Compound  Space group  Functional  Remark  Conduction-band effective mass [m_0]
Rb5NaC2O6F2  Pm  r2SCAN meta-GGA  -  0.60
AlVO4 (aluminum vanadium oxide)  #12  r2SCAN meta-GGA  doubtful  3.09
LaMgNS  #160  WC  -  0.65
In3CuP2S2  #115  HSE06 hybrid DFT  -  0.11
ordered MgAl0.5In1.5O4  #166  r2SCAN meta-GGA  -  0.30
Cd2GeS4  #121  DFT (PBEsol)  -  0.22
YSi2TaSe8  #119  HSE06 hybrid DFT  -  0.22
ordered In0.5Ga0.5S0.75Te0.25  #156  HLE17  -  0.25
BaLa2O4 (barium lanthanum oxide)  #227  r2SCAN+D4  -  0.52
La3YIn4O12 (lanthanum yttrium indium oxide)  #6  DFT (PBEsol)  -  0.44
Fr2MnCdBrCl5  Cm  LDA+U  -  0.38
BeZn2HgTe4 (beryllium zinc mercury telluride)  #111  DFT-LDA  doubtful  0.13